| crystal | space group | case | method | remark | relaxed ΔW_sep per In atom (bulk-to-surface E_seg, negative if embrittling) [eV] | relative change in relaxed W_sep vs. the pure crystal [%] |
|---|---|---|---|---|---|---|
| Ru | P63/mmc | cleavage through a sheet of In on Ru sites in the (0001) plane, 3.95 In per nm² or 1 per 4 primitive cells of the plane, neutral cell, cut between atomic planes 2.13 Å apart | PBEsol on rescaled r2SCAN geometries | the same calculation in r2SCAN missed its lab check; may be of another magnetic state | -2.42 | -25.2 |